Simulation summary

r²SCAN+rVV10 run on AuBe5-type ZrNi5 [F-43m], neutral Ni on the Zr site, 24-atom cell (remark: doubtful) finished: mean density of states in a window of roughly ±0.4 eV centred on EF = 1.027 states/eV per atom, DOS spin polarization near EF = -57.32 %
PBEsol run on LaVGe3 [P63/mmc], Ba substituting for La, 1 in 6 finished: mean density of states in a window of roughly ±0.4 eV centred on EF = 0.432 states/eV per atom